Calculations on the midpoint of the slip by 1/6[11-2] on (111) in a random fcc Ag0.25Au0.75 alloy (without segregation) with RPBE on r2SCAN geometries (remark: not checked against measurements) yield a generalized stacking fault energy (GSFE) of 80.8 mJ/m².